DFT results

r2SCAN (VASP, free layers: 2, k points: 12, layers: 4) predicts that O_ads on (111)-oriented Rh has an Ead of O at 1/4 ML coverage of -2.08 eV and an adsorbate-induced work function change at 1/4 ML of 0.60 eV.